{"formula": "Zn2Al2O5", "sg": "Ima2", "xc": "MS1", "theoretical lowest direct band-gap energy E_dir [eV]": 2.592}
{"formula": "aluminum orthovanadate", "sg": "P2/c", "case": "under 3 GPa", "xc": "DFT (r2SCAN)", "remark": "without LO-TO splitting", "ω_max(Γ) [cm⁻¹]": 869}
{"formula": "Ga5N2AsSb2", "sg": "R3m", "xc": "DFT (PBEsol)", "remark": "without LO-TO splitting", "ω_max(Γ) [cm⁻¹]": 609}
{"formula": "SnGe", "sg": "P-6m2", "xc": "DFT-LDA", "density of states within about 0.2 eV of the Fermi energy [states/eV per atom]": 0.053}
{"formula": "CuAgTe4O10", "sg": "P-1", "xc": "rVV10", "GH [GPa]": 24.20, "VRH-averaged elastic modulus E [GPa]": 61.64, "largest atomic spin magnetic moment [Bohr magnetons]": 0.503, "Poisson's ratio (Voigt–Reuss–Hill average)": 0.274}
{"formula": "CuBr3", "sg": "R-3m", "case": "with the lattice vectors of AgBr3", "xc": "hybrid DFT (HSE06)", "lowest optical-branch frequency at the BZ center (negative for an imaginary mode) [cm⁻¹]": -97.18}
{"formula": "TaW4N5", "sg": "Amm2", "xc": "DFT (PBEsol)", "θD from the mean sound velocity [K]": 526.9}
{"formula": "LiScCl4", "sg": "P2/m", "xc": "optB88-vdW", "remark": "doubtful", "hole conductivity effective mass (directional harmonic mean) [m0]": 1.589}